Crystal, Symmetry, Case, Functional, Remark, Result
CoNbTi₂(110), "P4/mmm, No. 123", 8.5 Å thick layer, PBEsol, -, DOS within ~0.2 eV of EF 1.048 states/eV per atom
Al₅Ni₂, -, "(001)-oriented film, ~10 Å thick", HSE06, -, DOS within ~0.2 eV of EF 0.289 states/eV per atom
Mo₃Nb₂W₄(101̄0), "P3̄m1, No. 164", 7.8 Å thick layer, HSE06, -, DOS within ~0.2 eV of EF 0.512 states/eV per atom
Zr4N5, I4/m, "(100) surface, 3.6 Å film", MS0, -, DOS within ~0.2 eV of EF 0.174 states/eV per atom
PdAuIn2, P-3m1, -, BLYP, -, DOS within ~0.2 eV of EF 0.438 states/eV per atom; average band velocity magnitude at EF 8.733 10⁵ m/s
Al₄Ir₂RhTi(112̄0), "R3̄m, No. 166", 6.4 Å thick layer, HSE06, not the ground state, DOS within ~0.2 eV of EF 0.275 states/eV per atom; spin polarization near the Fermi level 18.93 %; largest local spin magnetic moment μ_spin 1.101 Bohr magnetons
TiCoAl, Cmcm, "(010) surface, 10.4 Å film", PBEsol, -, DOS within ~0.2 eV of EF 0.946 states/eV per atom
ordered MoSe₁.₅Te₀.₅, "Pm, No. 6", -, r²SCAN+D3(BJ), -, DOS within ~0.2 eV of EF 0.172 states/eV per atom
Mn2Fe5, P-1, "(100) surface, 8.7 Å film", HSE12s, -, DOS within ~0.2 eV of EF 0.282 states/eV per atom; spin polarization near the Fermi level 5.22 %; largest local spin magnetic moment μ_spin 4.394 Bohr magnetons
TcV, "Pm3̄m, No. 221", -, v2-sregTM, -, DOS within ~0.2 eV of EF 0.373 states/eV per atom; average band velocity magnitude at EF 5.984 10⁵ m/s
NiPt₂(001), "I4₁/amd, No. 141", 5.7 Å thick layer, r2SCAN, -, DOS within ~0.2 eV of EF 1.090 states/eV per atom; spin polarization near the Fermi level -59.32 %; largest local spin magnetic moment μ_spin 1.069 Bohr magnetons
Au₃In₃Sb(0001), "R3̄, No. 148", 11.2 Å thick layer, r²SCAN+D3(BJ)-ATM, doubtful, DOS within ~0.2 eV of EF 0.365 states/eV per atom
CuHf₄Rh(101), "P4/mmm, No. 123", 12.2 Å thick layer, HSE06, -, DOS within ~0.2 eV of EF 0.575 states/eV per atom
HfTiNbSi6, Imm2, "(110) surface, 9.1 Å film", HSE06, -, DOS within ~0.2 eV of EF 0.386 states/eV per atom
HfIn₆Ti₅(001), "Immm, No. 71", 12.6 Å thick layer, r2SCAN, -, DOS within ~0.2 eV of EF 0.911 states/eV per atom
D022 NbAl3, I4/mmm, "(100) surface, 5.7 Å film", vdW-DF-cx, -, DOS within ~0.2 eV of EF 0.675 states/eV per atom
MgZn₂Zr, "P4/mmm, No. 123", -, PBEsol, -, DOS within ~0.2 eV of EF 0.518 states/eV per atom; average band velocity magnitude at EF 5.122 10⁵ m/s; G_Hill 40.87 GPa; E_Hill 104.9 GPa; stiffness matrix element C11 110.1 GPa; stiffness matrix element C12 67.16 GPa
Zn₃Zr₂(100), "Fdd2, No. 43", 9.3 Å thick layer, optPBE-vdW, -, DOS within ~0.2 eV of EF 1.278 states/eV per atom
PdAgSn4, P4/mmm, "(101) surface, 3.8 Å film", HISS, doubtful, DOS within ~0.2 eV of EF 0.379 states/eV per atom
Ag₄AuBa₅(110), "P4/mmm, No. 123", 11.3 Å thick layer, HISS, -, DOS within ~0.2 eV of EF 0.880 states/eV per atom
In₂MgSr₂, "P4/mbm, No. 127", -, r²SCAN+D3(BJ), -, DOS within ~0.2 eV of EF 0.696 states/eV per atom
Mn₂S₄Ti(010), "C2/m, No. 12", 4.9 Å thick layer, PBEsol, -, DOS within ~0.2 eV of EF 0.699 states/eV per atom; spin polarization near the Fermi level -0.15 %; largest local spin magnetic moment μ_spin 3.374 Bohr magnetons
Cl₆Cs₂MnTl, -, "(110)-oriented film, thickness t ≈ 8 Å (ordered-cell indices), I substitution at the outermost Cl sites", PBEsol+U, -, DOS within ~0.2 eV of EF 0.220 states/eV per atom; spin polarization near the Fermi level 26.86 %; largest local spin magnetic moment μ_spin 4.338 Bohr magnetons
O₄WZr(110), "I4₁/amd, No. 141", 3.5 Å thick layer, r²SCAN+rVV10, -, DOS within ~0.2 eV of EF 0.630 states/eV per atom